| formula | symmetry | functional | energy of formation [eV per atom] |
|---|---|---|---|
| Ba2NiZn6 | P-3m1 | r2SCAN | -0.10 |
| half-Heusler HfPtGe | - | r2SCAN | -1.07 |
| Sc5AgIn6 | Immm | r2SCAN | -0.46 |
| CrNiRuGa | F-43m | r2SCAN | -0.20 |
| Ra2LaNbO6 | C2/m | r2SCAN | -3.24 |
| Ba3GaSn3 | C2/m | r2SCAN | -0.73 |
| C16H14N2O6S2 | P2_1/c | r2SCAN+rVV10 | -0.26 |
| Cs2Ce2PaSe6 | C2/m | r2SCAN+rVV10 | -1.91 |
| C3H9BF3P | P2_1/m | r2SCAN+rVV10 | -0.91 |
| Pt8Zn2Ga | C2/m | r2SCAN | -0.36 |
| La3CBr5 | C2/c | r2SCAN+rVV10 | -1.91 |
| C16H14N2O4Pb | C2/c | r2SCAN+rVV10 | -0.28 |
| Rh2In2Sn | P-3m1 | r2SCAN | -0.48 |
| Rb2HgAcF8 | P-1 | r2SCAN | -2.92 |
| IrPtZnGa | Pmmm | r2SCAN | -0.50 |
| TiCu2Zn | Fm-3m | r2SCAN | -0.19 |
| TaNiPt14 | P4/mmm | r2SCAN | -0.24 |
| Mg2NiRuSb2 | Ibam | r2SCAN | -0.35 |
| KYPo2 | R-3m | r2SCAN+rVV10 | -1.39 |
| LiSc2RuO6 | P2_1/c | r2SCAN | -2.63 |
| La2Co5Ni5 | Pmmm | r2SCAN | -0.06 |
| BaHfAs2 | R-3m | r2SCAN+rVV10 | -1.29 |
| C28H22Cl2CuN6O2S2 | P-1 | r2SCAN+rVV10 | -0.10 |
| Nb6MnFe | I4/mmm | r2SCAN | 0.05 |